| Crystal | Symmetry | System | Functional | Remark | Total spin magnetic moment of the cell [μ_B] | max. atomic spin moment ms [μ_B] |
|---|---|---|---|---|---|---|
| triclinic InGaAl4Sb6 | P1 | neutral V_Sb defect (site 5 of 6), 24 atoms per supercell | DD-RSH-CAM | doubtful | 0.000 | 0.000 |